| Formula | Symmetry | Case | Functional | Remark | Result |
|---|---|---|---|---|---|
| F-substituted β-Si3N4(10-10) (1.5 N nm⁻² removed from the bare surface, 3 F added per N removed) | - | reaction N(surface) + 3 HF(g) → 3 F(surface) + NH3(g), 1.32 nm² surface cell | RPBE//r2SCAN+rVV10 | not checked against measurements; a rebuilt layer, which a real surface needn't reach | mean energy of reaction for building up this coverage from zero -6.92 eV; mean energy of reaction for raising the coverage from 0.8 per nm² to this value -5.26 eV |
| bare, unpassivated (110) RuAl | - | Cl atom (in CH3AlCl; bonded to Al, and to Ru of the surface) of reacted AlMeCl2 (split into CH3AlCl (on Ru) and Cl (on Al and Ru)), surface coverage 1.00 nm⁻² | PBEsol ΔSCF on r2SCAN+rVV10 geometries | not checked against measurements; other products may be lower | core-level Cl 2p3/2 binding-energy shift (relative to Cl bonded to Al in gaseous AlMeCl2, after adding the adsorbate-free surface's work function) -2.37 eV |
| In3AlAs4 | P-43m | Zn on In's site, an ordered alloy, with the pure elements as reservoirs | r2SCAN+rVV10 with HSE06 band edges | not checked against measurements | formation energy (E_F = E_g/2) 0.54 eV; q minimizing the formation energy E_f(q) at E_F = E_g/2 above the VBM -1 e |
| formation of 2 NH2* from N2H4* on Ir(111) at a precoverage of 3.9 NH nm⁻² | - | surface cell area 1.03 nm² | harmonic transition-state theory on optB88-vdW//rev-vdW-DF2 | the same calculation in rev-vdW-DF2 missed its lab check on clean surfaces' barriers; the layer has a lower arrangement that the search missed; the search may have missed a lower arrangement of the layer | 200 °C forward rate constant, log10(k/s⁻¹) 8.6; 300 °C forward rate constant, log10(k/s⁻¹) 9.2; 400 °C forward rate constant, log10(k/s⁻¹) 9.7; base-10 logarithm of the per-site reverse rate constant in s⁻¹ at 300 °C and unit coverages 3.0 |
| fcc Cu Σ5 (210)[001] symmetric tilt grain boundary with Mn segregant | - | on Cu sites, solute coverage 1.17 atoms/nm² | r2SCAN + Landauer transport | this method missed its lab check on pure metals' clean boundaries; what a magnetic solute adds depends strongly on the functional; may not be converged | segregation-induced change in GB specific resistance 0.031 fΩ m²; AR 0.172 fΩ m²; average electron reflection coefficient 16.6 %; specific Landauer conductance (per unit area) 0.9648 ×10¹⁵ S/m² |
| bixbyite In2O3 | Ia-3 | V_In center, charge -2, spin 1/2, on the In site with 6 O at a mean 2.19 Å, about C1 symmetry, nucleus: O with 3 In at 2.09 to 2.15 Å, 3.04 Å from the atom with the most spin | HSE06 | this charge is never the stable one | ¹⁷O HFC principal value A_ii (lowest in magnitude) -2.55 MHz; intermediate-magnitude principal value of the ¹⁷O hyperfine tensor -2.60 MHz; ¹⁷O principal hyperfine coupling constant (largest in magnitude) -24.7 MHz; A_iso^core(¹⁷O) 6.28 MHz |
| NiCp2 adsorbed on bare Ru(0001) | - | adsorbed without dissociation, 0.99/nm² | r2SCAN+rVV10 | this method missed its lab check; partly dissociated, with a bond stretched by over 18% | binding energy to the surface (negative if bound) -3.86 eV |
| amorphous InGaZnO4 (cooled at 3 K/ps) | - | In atom (bonded to 4 O and 1 H; to 5 O without the defect; 1.35 Å from the defect) at an O vacancy holding one H (charge -1; as H on metal; the missing O was bonded to 2 In, 1 Ga and 1 Zn; nearest metals In at 1.3 Å, In at 2.1 Å, Ga at 2.3 Å, Zn at 2.7 Å and Ga at 3.4 Å) | HSE06 on r2SCAN geometries | such values missed their lab check, which had only other elements; a learned potential made the glass; metals trap two of the electrons, and in HSE06 such forms are almost never as stable as charge +1 | ¹¹⁵In C_Q 274 MHz |
| gas-phase electron-impact dissociative ionization e + C2F5Br → CF2BrCF2⁺ + F + 2e | - | parent molecule: bromopentafluoroethane | r2SCAN-D4//ωB97X-D3(BJ) | - | thermodynamic threshold energy at 0 K 13.84 eV |
| 2×1-reconstructed Si(100) with both atoms of each dimer terminated by one H apiece | - | reaction Si-H* + Si2H6 → Si-SiH3* + SiH4, 1.18 nm² supercell | optB88-vdW//r2SCAN+rVV10 | r2SCAN+rVV10 missed its lab check on barriers | activation barrier relative to the adsorbed state 2.27 eV; TS energy relative to separated reactants 1.81 eV |
| Mo(110)-(2×1)-O (θ = 1/2, 3-fold hollow sites) | - | Co atom (bonded to 7 C) of intact adsorbed CoCp(CO)2, surface coverage 0.89 nm⁻² | PBEsol ΔSCF on r2SCAN+rVV10 geometries | not checked against measurements; less sure for a transition metal in a compound | core-level Co 2p3/2 binding-energy shift (relative to Co bonded to 7 C in gaseous CoCp(CO)2, after adding the adsorbate-free surface's work function) -2.03 eV |
| gas-phase dissociative ionization e⁻ + GeMe3(SiCl3) → GeMe3⁺ + SiCl3 + 2 e⁻ | - | - | PBE0-D3(BJ)//ωB97X-D3(BJ) | not checked against measurements | thermodynamic threshold energy at 0 K 9.54 eV |
| GeH⁺ + CF3 dissociation channel of isolated GeH(CF3)⁺ | - | - | ωB97M-V//ωB97X-D3(BJ) | not checked against measurements | ΔE_diss(0 K) 0.99 eV |
| O interstitial in amorphous In-Ga-Zn-O (In:Ga:Zn = 3:2:1) | - | at a site where it rests at charge 0 as a peroxide ion, with O bonded to Ga at 1.94 Å, Ga at 2.00 Å, and O bonded to Zn at 1.97 Å, Zn at 2.35 Å, Fermi level at the conduction band minimum, against ½O2 | DD-PBE0 | a learned potential made the glass; not checked against measurements, and a related check on crystals missed; one site in one model | E_form, charge state 0 1.18 eV; E_form, charge state -2 -1.27 eV |
| gas-phase reaction SiCl4 + HF → SiFCl3 + HCl | - | - | CCSD(T)//PBE0-D3(BJ) | not checked against measurements; the barrier from the reactants' complex may be much higher | Δ‡H (one step, 298 K, from separated reactants) 132.2 kJ mol⁻¹ |
| gaseous BaMe2 | - | name: dimethylbarium | binary-encounter-Bethe (BEB) theory on Hartree-Fock orbitals with an ωB97M-V threshold | not checked against measurements; too low, as an outer core shell is left out | peak electron-impact total ionization cross section (TICS) 13.2 Å²; energy of the electron-impact ionisation cross-section maximum 54 eV |